Compound & Space group & Method & Result \\
\hline
NbV2As & Ama2 & GGA-PBEsol & theoretical density 7.962 g/cm3; mean NN distance 2.468 Å; lattice parameter a 4.814 Å; lattice parameter b 6.833 Å; length of lattice vector c 6.841 Å; average distance from V to its 14 nearest neighbors 2.803 Å \\
Zr3TaSi2Ge2 & Fmmm & GGA-PBE & theoretical density 7.489 g/cm3; mean NN distance 2.718 Å; lattice parameter a 7.635 Å; lattice parameter b 7.741 Å; length of lattice vector c 9.846 Å; average distance from Zr to its 4 nearest neighbors 2.718 Å \\